Simulation summary

| compound | space group | case | method | remark | result |
|---|---|---|---|---|---|
| Ga1 In3 Sb4 | Cm | substitutional Se impurity at the Sb site (Se_Sb) (site 6 of 8), 1/24 substitution | r2SCAN meta-GGA | - | computed energy of the lowest unoccupied state relative to the highest occupied state 0.000 eV |
| Cu4 In1 Sb1 | F-43m | substitutional Ge impurity at the Sb site (Ge_Sb), 1/4 substitution | BLYP | - | computed energy of the lowest unoccupied state relative to the highest occupied state 0.000 eV |
| Al1 Ca2 Ge1 P1 | P21/m | substitutional Hg impurity at the Al site (Hg_Al), 12.5% Hg-doped | DFT-LDA | - | computed energy of the lowest unoccupied state relative to the highest occupied state 0.000 eV |
| In2 Pb1 Te4 Th1 | P2/m | substitutional Cd impurity at the In site (Cd_In) (site 1 of 2), 1/8 substitution | HSE06 hybrid DFT | - | computed energy of the lowest unoccupied state relative to the highest occupied state 0.000 eV |
| O7 V3 | Pmmn | substitutional Cl impurity at the O site (Cl_O) (site 1 of 3), 1/28 substitution | HSE06+D3(BJ) | - | computed energy of the lowest unoccupied state relative to the highest occupied state 1.643 eV; total magnetization of the cell 5 Bohr magnetons; highest spin magnetic moment among all atomic sites 1.755 Bohr magnetons |
| CaMoO4 | C2/c | Ge substituting for Mo, 1 in 4 | HISS | - | computed energy of the lowest unoccupied state relative to the highest occupied state 3.145 eV; total magnetization of the cell 2 Bohr magnetons; highest spin magnetic moment among all atomic sites 0.797 Bohr magnetons |
| C3 O3 Rb1 | C2/m | - | DSH | - | computed energy of the lowest unoccupied state relative to the highest occupied state 2.893 eV |
| stannite Cu2CdSnSe4 | - | substitutional Na impurity at the Sn site (Na_Sn), 1/4 substitution | GGA-PBEsol | - | computed energy of the lowest unoccupied state relative to the highest occupied state 0.000 eV |
| TiSn3S5Se3 | Pm | - | mBEEF | - | computed energy of the lowest unoccupied state relative to the highest occupied state 0.099 eV |
| Hg7 Se2 Te5 | Cm | substitutional Bi impurity at the Te site (Bi_Te) (site 2 of 5), 6.67% Bi-doped | r2SCAN meta-GGA | - | computed energy of the lowest unoccupied state relative to the highest occupied state 0.000 eV |
| Hg4 S1 Te3 | R3m | substitutional Cd impurity at the Hg site (Cd_Hg) (site 4 of 4), 1/16 substitution | HSE06 hybrid DFT | - | computed energy of the lowest unoccupied state relative to the highest occupied state 0.000 eV |
| Mo3 Se8 W1 | Imm2 | neutral Se vacancy (V_Se) (site 2 of 4), 24 atoms per supercell | DFT-LDA | - | computed energy of the lowest unoccupied state relative to the highest occupied state 0.172 eV |
| As4 Ga3 In4 P3 | Cm | substitutional Ti impurity at the In site (Ti_In) (next to 3 As and 1 P), 1/12 substitution | HSE06 hybrid DFT | - | computed energy of the lowest unoccupied state relative to the highest occupied state 0.754 eV; total magnetization of the cell 1 Bohr magnetons |
| Ag2 Li1 Sb1 Se4 | I-4 | substitutional Zn impurity at the Ag site (Zn_Ag) (site 2 of 2), 1/8 substitution | HSE06 hybrid DFT | - | computed energy of the lowest unoccupied state relative to the highest occupied state 0.000 eV |
| α-As2Te3 | C2/m | substitutional Mo impurity at the As site (Mo_As) (6-fold site), 12.5% Mo-doped | DFT-LDA | - | computed energy of the lowest unoccupied state relative to the highest occupied state 0.000 eV |
| pyrite-type PbO2 | - | substitutional Cu impurity at the Pb site (Cu_Pb), 1/8 substitution | HSE03 | - | computed energy of the lowest unoccupied state relative to the highest occupied state 0.000 eV; total magnetization of the cell 1 Bohr magnetons; highest spin magnetic moment among all atomic sites 0.870 Bohr magnetons |
| Bi2 S3 | P-1 | neutral S vacancy (V_S) (2-fold site), 30 atoms per supercell | DD-RSH-CAM | - | computed energy of the lowest unoccupied state relative to the highest occupied state 0.635 eV |
| hexagonal WSi2 | P6222 | V substituting for Si, 1 in 18 | revM06 | - | computed energy of the lowest unoccupied state relative to the highest occupied state 0.000 eV |
| Ge3 Si4 Sn5 | P1 | neutral Ge vacancy (V_Ge) (next to 2 Si and 2 Sn), 24 atoms per supercell | HSE06 hybrid DFT | - | computed energy of the lowest unoccupied state relative to the highest occupied state 0.000 eV |
| Mn2 Si1 W1 | P4/mmm | substitutional As impurity at the Si site (As_Si), 1/8 substitution | DFT-LDA | - | computed energy of the lowest unoccupied state relative to the highest occupied state 0.000 eV |
| In4AsSb3 | I-42m | neutral In vacancy, 32-atom cell | DFT-LDA | - | computed energy of the lowest unoccupied state relative to the highest occupied state 0.000 eV |
| Ba2Sr7 | P-31m | neutral Sr vacancy (next to 6 Ba and 6 Sr), 27-atom cell | r2SCAN meta-GGA | doubtful: the moment doesn't fit the electron count, so bands are partly filled on this k-mesh | computed energy of the lowest unoccupied state relative to the highest occupied state 0.000 eV |
| chalcopyrite CuInS2 | I-42d | Rh substituting for In, 1 in 8 | rev-vdW-DF2 | - | computed energy of the lowest unoccupied state relative to the highest occupied state 0.000 eV |
| Hg6 Se3 Te4 Zn1 | Cm | neutral Se antisite on the Te site (Se_Te) (site 2 of 4), 42 atoms per supercell | HSE06 hybrid DFT | - | computed energy of the lowest unoccupied state relative to the highest occupied state 0.037 eV |